DFT results

| Formula | Symmetry | System | Method | Result |
|---|---|---|---|---|
| ordered Ga0.5Al0.5O | No. 166 | - | SOGGA | calculated gap between the highest occupied and lowest unoccupied levels 0.000 eV |
| Y2BiSbO8 | Cmmm | (010) surface, 7.2 Å film | r²SCAN | ionization potential (IP) 7.52 eV |